Computed values

RPBE on r2SCAN geometries run on titanium diboride in P6/mmm, copper diffusion by exchange with a vacancy, on Ti's site, paired with a vacancy of Ti (remark: not checked against measurements; an upper bound; activation energies built on it missed their lab check) finished: migration barrier within the (001) plane = 4.54 eV, upper bound on the barrier to 3D long-range migration, Em = 8.26 eV, highest saddle-point energy for solute jumps, relative to the most stable solute–vacancy pair = 0.61 eV
r2SCAN run on Ti₂AlC in P6₃/mmc, silver interstitial migration (remark: not checked against measurements) finished: migration barrier within the (001) plane = 0.29 eV, upper bound on the barrier to 3D long-range migration, Em = 8.35 eV, transition-state solution energy of Ag, highest saddle, vs. elemental bulk Ag = 1.52 eV